PBE run on ZnSnO3 (C2/m) (remark: without LO-TO splitting) finished: top zone-centre optical mode = 641 cm^-1
PBEsol run on SrGa2Al2 (C2/m) (remark: without LO-TO splitting) finished: top zone-centre optical mode = 391 cm^-1
PBEsol run on ordered SrHf0.5Zr0.5N2 (C2/m) (remark: without LO-TO splitting) finished: top zone-centre optical mode = 595 cm^-1
PET-OMAD-S+D3(BJ) (machine-learned potential) run on BiSbSeTe2 (R3m) (remark: without LO-TO splitting) finished: top zone-centre optical mode = 170 cm^-1
PET-OMAD-S (machine-learned potential) run on Sb4Se3Te3 (C2/m) (remark: without LO-TO splitting) finished: top zone-centre optical mode = 180 cm^-1
PBEsol run on ScCu2InO4 (C2/m) (remark: without LO-TO splitting) finished: top zone-centre optical mode = 676 cm^-1
PBEsol run on MgGaN (P4/nmm) (remark: without LO-TO splitting) finished: top zone-centre optical mode = 753 cm^-1
PET-OMat-S (machine-learned potential) run on W6C5 (C2/m) (remark: without LO-TO splitting) finished: top zone-centre optical mode = 710 cm^-1